monoclinic Sc3ZrN3 (space group No. 12), spin-orbit: if heavy / r2SCAN with the coupling to phonons / Sommerfeld constant from r2SCAN with any spin-orbit coupling correction included: 8.52 mJ/(mol K²)